Calculated properties

Formula; Case; Method; Remark; Result
the reaction CH3C* → CH3* + C* on Ru(10-15); -; optB88-vdW//rev-vdW-DF2; not checked against measurements; surface reaction energy ΔE, each adsorbate in its own cell -0.04 eV
a-Si3N4 slab terminated by NH2 (4.3 nm⁻²) and NH (4.3 nm⁻²); reaction Ge2H6 → Ge2H5* + H* (with the H going to the surface's N, opening one of the surface's Si-N bonds), cell footprint 1.16 nm²; ωB97M-V//r²SCAN+rVV10 with a CCSD(T) cluster correction; "not checked against measurements; its edge-sharing tetrahedra may be unusually reactive; one patch of a glass that a learned potential made; the slab has a lower form"; energy of the adsorbed products relative to the separated reactants 0.00 eV
CCHCHCCHC(a) → CCHCHC(a) + CHC(a) on the rhodium (111) surface; -; rev-vdW-DF2; not checked against measurements; surface reaction energy ΔE, each adsorbate in its own cell 0.28 eV
the reaction SiH2Cl* → SiHCl* + H* on W(110); -; RPBE//rev-vdW-DF2; not checked against measurements; surface reaction energy ΔE, each adsorbate in its own cell -0.42 eV
non-crystalline HfO2 with 6.7 surface OH groups per square nanometer; reaction Ru(dmbd)(CO)3 → Ru(dmbd)(CO)2* + CO (Ru(dmbd)(CO)3 = tricarbonyl(2,3-dimethylbutadiene)ruthenium), cell footprint 1.19 nm²; HSE06-D3(BJ)//r²SCAN+rVV10; "not checked against measurements; one patch of a glass that a learned potential made; other bonds change too"; "energy of the adsorbed products relative to the separated reactants 0.14 eV; energy of the separated products relative to the separated reactants 0.36 eV; product desorption energy 0.22 eV"
the reaction MoOBr3* → MoOBr2* + Br* on Mo(110); -; RPBE//rev-vdW-DF2; this method puts whole depositions too far uphill; surface reaction energy ΔE, each adsorbate in its own cell -0.14 eV
*CH3NC(CH3)N → *CH3NC(CH2)N + *H on RuAl(100) (Al-terminated); -; r²SCAN+rVV10//rev-vdW-DF2; "not checked against measurements; the program warned about an electronic state"; surface reaction energy ΔE, each adsorbate in its own cell 0.01 eV
bare Cu(111); "reaction [C4H9S]* + TaCl5 → Cl* + [C4H9S]TaCl4 at a full inhibitor layer of butanethiol (bound by BuSH → C4H9S* + ½ H2; 6.1 per nm²), less one molecule per cell,, 1.48 nm² cell"; r²SCAN+rVV10; not checked against measurements; energy of the separated products relative to the separated reactants 0.27 eV
decomposition step of surface-bound cyclic CH(O)CHCHCHCH to cyclic CCHCH(O)CHCH plus adsorbed H on Ir(211); -; optB88-vdW//rev-vdW-DF2; not checked against measurements; surface reaction energy ΔE, each adsorbate in its own cell 0.47 eV
reaction Al(C2H5)2(dmap)* → Al(C2H5)(dmap)* + C2H5* on Al-terminated θ-CuAl2(001); dmap: 1-dimethylamino-2-propoxide; r²SCAN+rVV10//rev-vdW-DF2; this method puts whole depositions too far uphill; surface reaction energy ΔE, each adsorbate in its own cell -0.06 eV
the reaction C2* → 2 C* on Ni/Si-terminated NiSi(010) (axes b < a < c); -; rev-vdW-DF2; "not checked against measurements; the surface itself rearranges"; surface reaction energy ΔE, each adsorbate in its own cell -0.07 eV
otherwise H-saturated Si(110); "reaction GeH3* + H* → GeH2* + H2(g) (elimination from an adsorbed fragment; the group's H leaves with the other site's H) at two bonded surface atoms (Si-GeH3 and Si-H), cell cross-section 1.25 nm² parallel to the surface"; HSE06-D3(BJ)//r²SCAN+rVV10 with a CCSD(T) cluster correction; "not checked against measurements; the path's product lies well above the lowest"; "reaction energy including product desorption 2.59 eV; pre-desorption reaction energy (to adsorbed products) 2.54 eV; E_des of the gaseous product 0.05 eV"
amorphous Al2O3 with 7.2 OH per nm²; "reaction OctSH → C8H17S* + H* (by S-H scission; OctSH = 1-octanethiol), 2.22 nm² cell"; r²SCAN+rVV10; "not checked against measurements; one patch of a glass that a learned potential made; the slab has a lower form"; energy of the adsorbed products relative to the separated reactants -0.71 eV
*AlBrI → *AlI + *Br on Al3Ti(110) (Al-terminated); -; rev-vdW-DF2; this method puts whole depositions too far uphill; surface reaction energy ΔE, each adsorbate in its own cell 0.36 eV
loss of one H atom from adsorbed H2O to the Al/Rh-terminated RhAl(110) surface, leaving OH* and H*; -; r²SCAN+rVV10//rev-vdW-DF2; not checked against measurements; surface reaction energy ΔE, each adsorbate in its own cell -0.76 eV
OH-containing amorphous SiO2 (OH/Si molar ratio 1/6, cell composition Si36O75H6); reaction Si-O + NH3 → Si-NH2 + H-O of one molecule with one Si-O bond, for one 1.62 Å Si–O bond selected for low product energy, attacked Si coordinated by 4 O, leaving O by 2 Si, Si–O–Si angle 152°; r²SCAN on r²SCAN+rVV10 geometries; "the same calculation in r2SCAN+rVV10 missed its lab check on reaction energies; the glass is a bond-switching model"; ΔrE relative to the infinitely separated molecule and glass, negative if exoergic -0.17 eV